formula	space group	system	functional	N(E) within ~0.2 eV of E_F [states/eV per atom]	spin polarization ratio near the Fermi energy [%]	maximum atom-resolved spin moment [μ_B]
tetragonal RuCo2Ir2ZnGa2	P4mm, tetragonal	-	r²SCAN	0.368	21.46	1.660
orthorhombic ordered FeCo2Si1.5Ge0.5	Pmm2, orthorhombic	+2% uniaxial strain along [001], other dimensions held	r²SCAN	0.599	-28.60	2.595